{"compound": "Zr2InN", "space_group": "P63/mmc", "system": "+1% uniaxial strain along [0001], other dimensions held", "method": "PBEsol", "D(E) averaged from about 0.2 eV below to about 0.2 eV above EF [states/eV per atom]": 0.410, "strain energy per atom [meV per atom]": 1.244, "applied uniaxial stress (σ > 0 for tension) [GPa]": 2.296}
{"compound": "AuZn₃", "space_group": "Pmm2", "method": "AM05", "D(E) averaged from about 0.2 eV below to about 0.2 eV above EF [states/eV per atom]": 0.216, "average band velocity magnitude at EF [10⁵ m/s]": 12.14}
{"compound": "Hf₂NiAl₃", "space_group": "R3̄m", "method": "HSE06", "D(E) averaged from about 0.2 eV below to about 0.2 eV above EF [states/eV per atom]": 0.518, "G_VRH [GPa]": 95.30, "VRH Young's modulus [GPa]": 232.2, "C11 [GPa]": 260.6, "C12 [GPa]": 63.31, "C13 [GPa]": 77.37}
{"compound": "WCo₂Ni", "space_group": "P4/mmm", "method": "LDA", "remark": "doubtful: the average over energy may be far from the value at the Fermi level itself, and can even change the other way", "D(E) averaged from about 0.2 eV below to about 0.2 eV above EF [states/eV per atom]": 0.489}
{"compound": "KRuO₃", "space_group": "R3̄", "method": "r2SCAN", "remark": "doubtful: the average over energy may be far from the value at the Fermi level itself, and can even change the other way", "D(E) averaged from about 0.2 eV below to about 0.2 eV above EF [states/eV per atom]": 0.478}
{"compound": "Cs2VBr4I2", "space_group": "I4/mmm", "method": "r2SCAN", "remark": "doubtful: the cells may be in different spin or electronic states, so their differences needn't come from the stated change", "D(E) averaged from about 0.2 eV below to about 0.2 eV above EF [states/eV per atom]": 0.655}
{"compound": "VSnS₃Se", "space_group": "Pm", "system": "constrained to the TaSnS₃Se lattice", "method": "LDA", "D(E) averaged from about 0.2 eV below to about 0.2 eV above EF [states/eV per atom]": 0.477, "spin polarisation near the Fermi level [%]": 52.03, "maximum local spin moment [Bohr magnetons]": 0.737}
{"compound": "Hf₆Al₂PN", "space_group": "C2/m", "system": "constrained to the Ti₆Al₂PN lattice", "method": "PBEsol", "D(E) averaged from about 0.2 eV below to about 0.2 eV above EF [states/eV per atom]": 0.488}
{"compound": "FePd₆Sb", "space_group": "P4/mmm", "method": "PBEsol", "D(E) averaged from about 0.2 eV below to about 0.2 eV above EF [states/eV per atom]": 0.660, "spin polarisation near the Fermi level [%]": -42.26, "maximum local spin moment [Bohr magnetons]": 3.441}
{"compound": "WAu₄", "space_group": "I4/m", "method": "HSE06", "remark": "doubtful: the average over energy may be far from the value at the Fermi level itself, and can even change the other way", "D(E) averaged from about 0.2 eV below to about 0.2 eV above EF [states/eV per atom]": 0.674}
{"compound": "Cd8GaSi", "space_group": "P1", "system": "on the lattice of In8GaSi", "method": "WC", "D(E) averaged from about 0.2 eV below to about 0.2 eV above EF [states/eV per atom]": 0.381}
{"compound": "TaNbC₂", "space_group": "P3̄m1", "system": "P = 12 GPa", "method": "rSCAN", "remark": "doubtful", "D(E) averaged from about 0.2 eV below to about 0.2 eV above EF [states/eV per atom]": 0.445}
{"compound": "MnTe₃", "space_group": "P2₁/m", "method": "MS1", "D(E) averaged from about 0.2 eV below to about 0.2 eV above EF [states/eV per atom]": 0.480, "spin polarisation near the Fermi level [%]": 39.03, "maximum local spin moment [Bohr magnetons]": 3.178}
{"compound": "Mn2CoGe", "space_group": "P4/mmm", "system": "+1.5% biaxial strain in the (001) plane", "method": "PBEsol", "D(E) averaged from about 0.2 eV below to about 0.2 eV above EF [states/eV per atom]": 0.823, "average band velocity magnitude at EF [10⁵ m/s]": 2.215, "spin polarisation near the Fermi level [%]": -25.86, "maximum local spin moment [Bohr magnetons]": 2.232, "orbital part of the moment on the most strongly magnetic element [Bohr magnetons]": 0.020, "strain energy per atom [meV per atom]": 4.342}
{"compound": "HfTe", "space_group": "P4/nmm", "system": "+3.6% biaxial strain parallel to (001)", "method": "rVV10", "D(E) averaged from about 0.2 eV below to about 0.2 eV above EF [states/eV per atom]": 0.667, "average band velocity magnitude at EF [10⁵ m/s]": 2.987, "strain energy per atom [meV per atom]": 37.89, "mean in-plane stress σ∥ (positive = tensile) [GPa]": 6.185}
{"compound": "Pt₄Cu₃", "space_group": "I4/mmm", "system": "constrained to the Au₄Cu₃ lattice", "method": "PBEsol", "D(E) averaged from about 0.2 eV below to about 0.2 eV above EF [states/eV per atom]": 1.237, "G_VRH [GPa]": 31.89, "VRH Young's modulus [GPa]": 89.12, "C11 [GPa]": 164.2, "C12 [GPa]": 123.3, "C13 [GPa]": 143.6}